First-principles data

crystal	symmetry	case	theory	remark	result
KO2Cl	Cmcm	P at the O position (P_O), with 12.5% phosphorus	DFT-PBEsol	-	net magnetic moment of the simulation cell (spin only) 1 Bohr magnetons; maximum site-projected spin moment 0.283 Bohr magnetons
In2CdGa5Se6S2	R3m	short dopant–dopant distance	r²SCAN+D3(BJ)	-	cell parameter a 7.719 Å; cell length c 48.02 Å; closest separation of the Cd atom pair 4.038 Å
RbAlSbH	R3m	-	MACE-MPA-0 (machine-learned potential)	without LO-TO splitting	top zone-centre optical mode 1496 cm-1
BaCu2O2	I41/amd	Rh substituting for Cu, 1 in 12	DFT (LDA)	-	net magnetic moment of the simulation cell (spin only) 1.919 Bohr magnetons; maximum site-projected spin moment 1.127 Bohr magnetons